First-principles data

- α-quartz SiO₂ [P3₂21, No. 154], Va_Si defect, charge -3, spin 1/2, about C1 symmetry, nucleus: O with 1 Si at 1.61 Å, with the most spin: DD-PBE0 on HSE06 geometries (remark: HSE06, which gave the structure, may spread the hole too far) a_iso(¹⁷O) -83.7 MHz, axial component of the ¹⁷O hyperfine tensor, (A∥ − A_iso)/2 -118 MHz, ¹⁷O quadrupolar coupling constant CQ -13.0 MHz, N↑ − N↓ in the atom's Voronoi cell 0.782 electrons
- monoclinic HfO₂ [P2₁/c, No. 14], (Va_O–Va_O) defect complex, charge -1, spin 1/2, on the O site with 4 Hf at a mean 2.20 Å and the O site with 4 Hf at a mean 2.20 Å, about Ci symmetry, nucleus: O with 3 Hf at 2.04 to 2.13 Å, 3.69 Å from the atom with the most spin, mean of 2 alike: r²SCAN on HSE06 geometries (remark: in a test radical the isotropic part was over 25% off the all-electron value) a_iso(¹⁷O) -3.68 MHz, axial component of the ¹⁷O hyperfine tensor, (A∥ − A_iso)/2 -0.61 MHz
- monoclinic ZrO2 [P21/c], Al on Zr's site, charge 0, spin 1/2, about C1 symmetry, nucleus: O with 1 Al at 1.86 Å and 2 Zr at 2.04 to 2.16 Å, 2.68 Å from the atom with the most spin: DD-PBE0 on HSE06 geometries (remark: a lower, rearranged state exists) a_iso(¹⁷O) -6.05 MHz, axial component of the ¹⁷O hyperfine tensor, (A∥ − A_iso)/2 -6.10 MHz, ¹⁷O quadrupolar coupling constant CQ -0.98 MHz, N↑ − N↓ in the atom's Voronoi cell 0.034 electrons
- corundum (Al₂O₃), (Va_Al–Si_Al) defect complex, charge +1, spin 3/2, about C3 symmetry, nucleus: O with 4 Al at 1.85 to 2.03 Å, 2.74 Å from the atom with the most spin, mean of 3 alike: r²SCAN on HSE06 geometries (remark: the ground state is unsure; in a test radical the isotropic part was over 25% off the all-electron value) a_iso(¹⁷O) -1.21 MHz, axial component of the ¹⁷O hyperfine tensor, (A∥ − A_iso)/2 -1.51 MHz